Simulation summary

detailed balance with unit sticking on RPBE//rev-vdW-DF2 run on Al(CH₃)₂Cl adsorbed on the Mo (110) facet (remark: the same calculation in rev-vdW-DF2 missed its lab check on binding energies; some starts fell apart, so it may be short-lived) finished: log10 of the desorption rate constant in s⁻¹ (200 °C) = 10.3, log10 of the desorption rate constant in s⁻¹ (300 °C) = 11.7, log10 of the desorption rate constant in s⁻¹ (400 °C) = 12.6
detailed balance with unit sticking on r²SCAN+rVV10//rev-vdW-DF2 run on CO adsorbed on the Ni/Si-terminated NiSi(111) surface (remark: the same calculation in rev-vdW-DF2 missed its lab check on binding energies) finished: log10 of the desorption rate constant in s⁻¹ (200 °C) = 5.2, log10 of the desorption rate constant in s⁻¹ (300 °C) = 7.0, log10 of the desorption rate constant in s⁻¹ (400 °C) = 8.3
detailed balance with unit sticking on r²SCAN+rVV10//rev-vdW-DF2 run on CH₃F surface species on a RuAl(100) slab with aluminum termination (remark: the same calculation in rev-vdW-DF2 missed its lab check on binding energies) finished: log10 of the desorption rate constant in s⁻¹ (200 °C) = 11.3, log10 of the desorption rate constant in s⁻¹ (300 °C) = 11.8, log10 of the desorption rate constant in s⁻¹ (400 °C) = 12.1
detailed balance with unit sticking on optB88-vdW//rev-vdW-DF2 run on Ir(C₂H₄)₂(acac) adsorbed on the Ir(211) surface, acac: acetylacetonate (remark: the same calculation in rev-vdW-DF2 missed its lab check on binding energies) finished: log10 of the desorption rate constant in s⁻¹ (200 °C) = -13.1, log10 of the desorption rate constant in s⁻¹ (300 °C) = -7.3, log10 of the desorption rate constant in s⁻¹ (400 °C) = -3.2
detailed balance with unit sticking on r²SCAN+rVV10//rev-vdW-DF2 run on HBr adsorbed on Si-terminated hexagonal MoSi2(10-11) (remark: the same calculation in rev-vdW-DF2 missed its lab check on binding energies) finished: log10 of the desorption rate constant in s⁻¹ (200 °C) = 11.5, log10 of the desorption rate constant in s⁻¹ (300 °C) = 11.9, log10 of the desorption rate constant in s⁻¹ (400 °C) = 12.2
detailed balance with unit sticking on rev-vdW-DF2 run on SiH₃F adsorbed on the Si/Ti-terminated Ti₅Si₃(0001) surface (remark: this method missed its lab check on binding energies; the program warned about an electronic state) finished: log10 of the desorption rate constant in s⁻¹ (200 °C) = -9.6, log10 of the desorption rate constant in s⁻¹ (300 °C) = -5.0, log10 of the desorption rate constant in s⁻¹ (400 °C) = -1.8
detailed balance with unit sticking on optB88-vdW//rev-vdW-DF2 run on cyclo[CH₂CH₂CH₂CH₂CHCH] adsorbate on the Si-terminated (110) surface of Mo₃Si (remark: the same calculation in rev-vdW-DF2 missed its lab check on binding energies) finished: log10 of the desorption rate constant in s⁻¹ (200 °C) = 9.4, log10 of the desorption rate constant in s⁻¹ (300 °C) = 10.6, log10 of the desorption rate constant in s⁻¹ (400 °C) = 11.3
detailed balance with unit sticking on optB88-vdW//rev-vdW-DF2 run on SiH₂I₂ adsorbed on the Co/Si-terminated CoSi(100) surface (remark: the same calculation in rev-vdW-DF2 missed its lab check on binding energies; an adsorbate has partly split; some starts fell apart, so it may be short-lived) finished: log10 of the desorption rate constant in s⁻¹ (200 °C) = -8.0, log10 of the desorption rate constant in s⁻¹ (300 °C) = -3.7, log10 of the desorption rate constant in s⁻¹ (400 °C) = -0.7
detailed balance with unit sticking on optB88-vdW//rev-vdW-DF2 run on C₂H₆ surface species on a Mo₅Si₃(110) slab with silicon termination (remark: the same calculation in rev-vdW-DF2 missed its lab check on binding energies) finished: log10 of the desorption rate constant in s⁻¹ (200 °C) = 10.8, log10 of the desorption rate constant in s⁻¹ (300 °C) = 11.2, log10 of the desorption rate constant in s⁻¹ (400 °C) = 11.5
detailed balance with unit sticking on RPBE//rev-vdW-DF2 run on CH2CCHC(CH2)OH adsorbed on Si-terminated PtSi(011) (axes b < a < c) (remark: the same calculation in rev-vdW-DF2 missed its lab check on binding energies) finished: log10 of the desorption rate constant in s⁻¹ (200 °C) = -1.6, log10 of the desorption rate constant in s⁻¹ (300 °C) = 1.9, log10 of the desorption rate constant in s⁻¹ (400 °C) = 4.3
detailed balance with unit sticking on optB88-vdW//rev-vdW-DF2 run on NiCp(NO) adsorbed on Al/Ni-terminated NiAl(110) (remark: the same calculation in rev-vdW-DF2 missed its lab check on binding energies) finished: log10 of the desorption rate constant in s⁻¹ (200 °C) = -5.7, log10 of the desorption rate constant in s⁻¹ (300 °C) = -1.7, log10 of the desorption rate constant in s⁻¹ (400 °C) = 1.1
detailed balance with unit sticking on r²SCAN+rVV10//rev-vdW-DF2 run on surface-bound C₂H₂ on silicon-terminated tetragonal WSi₂(112) (remark: the same calculation in rev-vdW-DF2 missed its lab check on binding energies) finished: log10 of the desorption rate constant in s⁻¹ (200 °C) = -9.2, log10 of the desorption rate constant in s⁻¹ (300 °C) = -4.6, log10 of the desorption rate constant in s⁻¹ (400 °C) = -1.3
detailed balance with unit sticking on r²SCAN+rVV10//rev-vdW-DF2 run on CH₃C(CH₃)NH surface species on an Al₃Ta(110) slab with aluminum termination (remark: the same calculation in rev-vdW-DF2 missed its lab check on binding energies) finished: log10 of the desorption rate constant in s⁻¹ (200 °C) = 3.2, log10 of the desorption rate constant in s⁻¹ (300 °C) = 5.5, log10 of the desorption rate constant in s⁻¹ (400 °C) = 7.1
detailed balance with unit sticking on r²SCAN+rVV10//rev-vdW-DF2 run on CH₃CH(CH₃)CHC(CH₃)CH₃ adsorbed on the Ru (10-11) facet (remark: the same calculation in rev-vdW-DF2 missed its lab check on binding energies) finished: log10 of the desorption rate constant in s⁻¹ (200 °C) = -1.3, log10 of the desorption rate constant in s⁻¹ (300 °C) = 2.2, log10 of the desorption rate constant in s⁻¹ (400 °C) = 4.7
detailed balance with unit sticking on r²SCAN+rVV10//rev-vdW-DF2 run on O₂ adsorbed on the N/Ti-terminated TiN(100) surface (remark: the same calculation in rev-vdW-DF2 missed its lab check on binding energies) finished: log10 of the desorption rate constant in s⁻¹ (200 °C) = -16.6, log10 of the desorption rate constant in s⁻¹ (300 °C) = -10.8, log10 of the desorption rate constant in s⁻¹ (400 °C) = -6.7
detailed balance with unit sticking on rev-vdW-DF2 run on CH₃C(CH₂)CH₃ adsorbed on the Al/Rh-terminated RhAl(110) surface (remark: this method missed its lab check on binding energies) finished: log10 of the desorption rate constant in s⁻¹ (200 °C) = 8.1, log10 of the desorption rate constant in s⁻¹ (300 °C) = 9.6, log10 of the desorption rate constant in s⁻¹ (400 °C) = 10.7
detailed balance with unit sticking on optB88-vdW//rev-vdW-DF2 run on HN(CH₃)₂(ads) on HfSi(210) (Si-term., b < c < a) (remark: the same calculation in rev-vdW-DF2 missed its lab check on binding energies) finished: log10 of the desorption rate constant in s⁻¹ (200 °C) = 0.8, log10 of the desorption rate constant in s⁻¹ (300 °C) = 3.6, log10 of the desorption rate constant in s⁻¹ (400 °C) = 5.4
detailed balance with unit sticking on r²SCAN+rVV10//rev-vdW-DF2 run on SiBr₃CH₃ adsorbed on the W (110) facet (remark: the same calculation in rev-vdW-DF2 missed its lab check on binding energies) finished: log10 of the desorption rate constant in s⁻¹ (200 °C) = 5.7, log10 of the desorption rate constant in s⁻¹ (300 °C) = 7.5, log10 of the desorption rate constant in s⁻¹ (400 °C) = 8.8
detailed balance with unit sticking on rev-vdW-DF2 run on CH₃NH₂ surface species on a CoSi₂(111) slab with silicon termination (remark: this method missed its lab check on binding energies) finished: log10 of the desorption rate constant in s⁻¹ (200 °C) = 5.2, log10 of the desorption rate constant in s⁻¹ (300 °C) = 7.1, log10 of the desorption rate constant in s⁻¹ (400 °C) = 8.4
detailed balance with unit sticking on r²SCAN+rVV10//rev-vdW-DF2 run on Al(Me-amd)(CH₃)₂ on IrAl(110), mixed Al/Ir termination, Me-amd: N,N'-dimethylacetamidinate (remark: the same calculation in rev-vdW-DF2 missed its lab check on binding energies) finished: log10 of the desorption rate constant in s⁻¹ (200 °C) = -1.5, log10 of the desorption rate constant in s⁻¹ (300 °C) = 2.4, log10 of the desorption rate constant in s⁻¹ (400 °C) = 5.2
detailed balance with unit sticking on RPBE//rev-vdW-DF2 run on adsorbed NH₃ on the Si-terminated (011) facet of IrSi (axes chosen so that b < a < c) (remark: the same calculation in rev-vdW-DF2 missed its lab check on binding energies) finished: log10 of the desorption rate constant in s⁻¹ (200 °C) = 7.8, log10 of the desorption rate constant in s⁻¹ (300 °C) = 9.1, log10 of the desorption rate constant in s⁻¹ (400 °C) = 10.0
detailed balance with unit sticking on r²SCAN+rVV10//rev-vdW-DF2 run on CH3CH2CH2CH3 adsorbed on Si-terminated C54-TiSi2(111) (remark: the same calculation in rev-vdW-DF2 missed its lab check on binding energies) finished: log10 of the desorption rate constant in s⁻¹ (200 °C) = 11.9, log10 of the desorption rate constant in s⁻¹ (300 °C) = 12.4, log10 of the desorption rate constant in s⁻¹ (400 °C) = 12.7
detailed balance with unit sticking on r²SCAN+rVV10//rev-vdW-DF2 run on Rh(acac)3 adsorbed on Si-terminated MnP-type RhSi(011) (axes b < a < c), acac: acetylacetonate (remark: the same calculation in rev-vdW-DF2 missed its lab check on binding energies) finished: log10 of the desorption rate constant in s⁻¹ (200 °C) = -1.0, log10 of the desorption rate constant in s⁻¹ (300 °C) = 2.8, log10 of the desorption rate constant in s⁻¹ (400 °C) = 5.5
detailed balance with unit sticking on r²SCAN+rVV10//rev-vdW-DF2 run on CH3Cl adsorbed on Ni-terminated δ-Ni2Si(100) (axes b < a < c) (remark: the same calculation in rev-vdW-DF2 missed its lab check on binding energies) finished: log10 of the desorption rate constant in s⁻¹ (200 °C) = 6.1, log10 of the desorption rate constant in s⁻¹ (300 °C) = 7.6, log10 of the desorption rate constant in s⁻¹ (400 °C) = 8.6